Simulation summary

substitutional S at the Co site 3.0 Å below the Co/Si-terminated CoSi(100) surface, S displaced from the lattice site after relaxation by BEEF-vdW on rescaled rev-vdW-DF2 geometries (remark: the same calculation in rev-vdW-DF2 missed its lab check on pure metals) -> seg. energy (ref. like site at depth 4.3 Å, negative favors this site) -0.92 eV
AB-type thermal ALD of NiSi (A = Ni(acac)2, B = SiH2I2) on the Ni,Si-terminated NiSi(111) surface, doses: 10 Pa for 2 s then 100 Pa for 10 s, with 5 s purges, acac: acetylacetonate by a mean-field microkinetic model on r2SCAN+rVV10//rev-vdW-DF2 (worse than guessing on published processes) (remark: this model missed its lab check; growth from the precursor alone may be false; the model has no sink for the precursor's carbon, so any that stays limits growth; some by-products' volatility is assumed; saturation is unsure, as dense layers rebuild the surface; no growth of NiSi, with solid SiO2 favoured; that may be false, as this functional puts deposition too far uphill; not yet steady) -> net Ni growth per cycle at 100 °C 0.00 atoms/nm², net Si growth per cycle at 100 °C 0.031 atoms/nm², net Ni growth per cycle at 300 °C 0.00 atoms/nm², net Si growth per cycle at 300 °C 0.00 atoms/nm², net Ni growth per cycle at 400 °C 0.00 atoms/nm², net Si growth per cycle at 400 °C 0.00 atoms/nm²